Computed values

- InGaZnO4 (IGZO) (P2/m, #10), substitutional Os impurity at the Ga site, Ga and Zn ordered in rows, charge +3, spin 1, about Cs symmetry, nucleus: O with 1 Os at 1.89 Å and 3 In at 2.30 to 2.39 Å, 1.89 Å from the atom with the most spin: hybrid DFT (HSE06) ¹⁷O Fermi contact term -6.33 MHz, b(¹⁷O) in A∥ = a + 2b 7.56 MHz, quadrupolar coupling constant χ of oxygen-17 -3.91 MHz, quadrupolar asymmetry parameter η_Q 0.08, spin-up minus spin-down electron count in the atom's Voronoi cell 0.173 electrons, s-projected spin magnetization within the atom's PAW sphere 0.002 electrons
- monoclinic hafnium oxide (P21/c, #14), substitutional Fe impurity at the Hf site, charge -1, spin 5/2, about C1 symmetry, nucleus: O with 3 Hf at 2.11 to 2.23 Å and 1 Fe at 2.20 Å, 2.2 Å from the atom with the most spin: r2SCAN on HSE06 geometries (remark: in a test radical the isotropic part was over 25% off the all-electron value) ¹⁷O Fermi contact term -8.90 MHz, b(¹⁷O) in A∥ = a + 2b -2.75 MHz
- low quartz (silica), Zr–O defect pair (Zr_{Si}–O_{i}), charge +2, spin 1, about C1 symmetry, nucleus: O with 1 O at 1.22 Å and 1 Si at 1.91 Å, 1.22 Å from the atom with the most spin: r2SCAN on HSE06 geometries (remark: in a test radical the isotropic part was over 25% off the all-electron value) ¹⁷O Fermi contact term -58.0 MHz, b(¹⁷O) in A∥ = a + 2b 33.1 MHz
- HfZrO4 (HZO) (Pc, #7), substitutional Ga impurity at the Hf site, polar orthorhombic phase, Hf and Zr in alternate (001) planes, charge 0, spin 1/2, about C1 symmetry, nucleus: O with 2 Hf at 2.02 to 2.23 Å and 1 Zr at 2.17 Å, 2.61 Å from the atom with the most spin: DD-PBE0 on HSE06 geometries (remark: a lower, rearranged state exists) ¹⁷O Fermi contact term -13.3 MHz, b(¹⁷O) in A∥ = a + 2b -14.2 MHz, quadrupolar coupling constant χ of oxygen-17 1.84 MHz, spin-up minus spin-down electron count in the atom's Voronoi cell 0.082 electrons
- alpha-Al2O3 (R-3c), As on Al's site, charge +1, spin 1/2, about C3 symmetry, nucleus: O with 3 Al at 1.87 to 1.99 Å and 1 As at 1.93 Å, 1.93 Å from the atom with the most spin, mean of 3 alike: PBEsol on HSE06 geometries (remark: this charge is never the stable one) ¹⁷O Fermi contact term -89.5 MHz, b(¹⁷O) in A∥ = a + 2b -22.0 MHz, quadrupolar coupling constant χ of oxygen-17 -4.04 MHz, spin-up minus spin-down electron count in the atom's Voronoi cell 0.131 electrons
- wurtzite ZnO (P63mc), Mn on Zn's site, charge +1, spin 2, about Cs symmetry, nucleus: O with 1 Mn at 1.89 Å and 3 Zn at 2.00 to 2.06 Å, 1.89 Å from the atom with the most spin, mean of 2 alike: hybrid DFT (HSE06) ¹⁷O Fermi contact term -6.37 MHz, b(¹⁷O) in A∥ = a + 2b 3.13 MHz, quadrupolar coupling constant χ of oxygen-17 -1.81 MHz, quadrupolar asymmetry parameter η_Q 0.10, spin-up minus spin-down electron count in the atom's Voronoi cell 0.051 electrons, s-projected spin magnetization within the atom's PAW sphere 0.003 electrons
- β-gallium oxide (C2/m, #12), C–N defect pair (C_{O}–N_{O}), charge 0, spin 1/2, on the O site with 3 Ga at a mean 1.87 Å and the O site with 3 Ga at a mean 1.87 Å, about Cs symmetry, nucleus: O with 3 Ga at 1.84 to 1.96 Å, 3.11 Å from the atom with the most spin, mean of 2 alike: PBEsol on HSE06 geometries (remark: this charge is never the stable one) ¹⁷O Fermi contact term -14.8 MHz, b(¹⁷O) in A∥ = a + 2b -5.50 MHz, quadrupolar coupling constant χ of oxygen-17 6.82 MHz, spin-up minus spin-down electron count in the atom's Voronoi cell 0.034 electrons
- monoclinic zirconia (P21/c, #14), C–H defect pair (C_{O}–H_{i}), charge 0, spin 1/2, on the O site with 3 Zr at a mean 2.09 Å, about C1 symmetry, nucleus: O with 4 Zr at 2.16 to 2.27 Å, 2.88 Å from the atom with the most spin: DD-PBE0 on HSE06 geometries (remark: this charge is never the stable one) ¹⁷O Fermi contact term -11.6 MHz, b(¹⁷O) in A∥ = a + 2b -4.30 MHz, quadrupolar coupling constant χ of oxygen-17 -0.72 MHz, spin-up minus spin-down electron count in the atom's Voronoi cell 0.031 electrons
- zinc-blende GaAs (F-43m), O on As's site next to a vacancy of Ga, charge 0, spin 1, about Cs symmetry, nucleus: O with 3 Ga at 2.00 Å, part of the defect, 4.43 Å from the atom with the most spin: DD-PBE0 on HSE06 geometries ¹⁷O Fermi contact term -0.07 MHz, b(¹⁷O) in A∥ = a + 2b 0.16 MHz, quadrupolar coupling constant χ of oxygen-17 7.37 MHz, spin-up minus spin-down electron count in the atom's Voronoi cell 0.005 electrons